First-principles data

dimerized Si(100) (2×1) with a monolayer of H, one on each dimer atom, C atom (in C13H17HfO; bonded to 3 H and O) of the adsorbed product of the step Si-H* + Hf(MeCp)2Me(OMe) → Si-Hf(MeCp)2(OMe)* + CH4, 0.85 nm⁻² coverage | PBEsol ΔSCF on r2SCAN+rVV10 geometries (remark: its lab check passed, but had no case like this; the product may have lower forms) | C 1s binding energy (referenced to the vacuum level of the adsorbate-free surface, calibrated to one measured line): 291.29 eV